First-principles data

Formula	Space group	Case	Functional	Remark	Surface energy [J m-2]	expt.
monoclinic ZrO2(110) surface	-	film 3.6 angstroms in thickness	DFT-PBEsol	-	1.10	ZrO2 (monoclinic, P21/c): mean surface energy = 1.9 J/m² (surface enthalpy, derived from calorimetric data)
RhIn4(001) surface	P4/mmm	film 6.0 angstroms in thickness	DFT-r2SCAN	-	0.70	-
Y3Ni2Si2(010) surface	Immm	film 8.1 angstroms in thickness	DFT-r2SCAN	-	1.56	-
Sc2Ru3Al	Cmmm	(010) surface, 19.7 Å film	PET-OMat-S (machine-learned potential)	-	1.69	-
YScIrNi	F-43m	(110) surface, 9.2 Å film	DFT-r2SCAN	-	1.34	-
Zr4GeSi(101) surface	P4/mcc	film 6.2 angstroms in thickness	PET-OMat-S (machine-learned potential)	-	1.77	-
layered LiMoO2	R-3m	(10-10) surface, 8.0 Å film	DFT-HSE06	doubtful: it includes the strain energy of another functional's geometry	1.46	-
PdAu6In2(001) surface	C2/m	film 8.0 angstroms in thickness	TM	doubtful: it includes the strain energy of another functional's geometry	1.39	-